DFT results

wurtzite aluminium nitride, defect pair of an Y atom occupying an Al lattice site and a vacancy on the N sublattice, charge +2, spin 1/2, about Cs symmetry, nucleus: Al with 4 N at 1.82 to 2.22 Å, 3.82 Å from the atom with the most spin | PBEsol on HSE06 geometries | e²qQ/h of ²⁷Al 22.2 MHz | net unpaired spin inside the atomic Voronoi polyhedron 0.052 electrons
alpha-aluminium oxide in R-3c, No. 167, defect pair of a C atom occupying an O lattice site and a Ga atom occupying an Al lattice site, charge +1, spin 1/2, about C1 symmetry, nucleus: Al with 6 O at 1.81 to 2.00 Å, 2.93 Å from the atom with the most spin | PBEsol on HSE06 geometries (remark: this charge is never the stable one) | e²qQ/h of ²⁷Al 5.80 MHz | net unpaired spin inside the atomic Voronoi polyhedron 0.007 electrons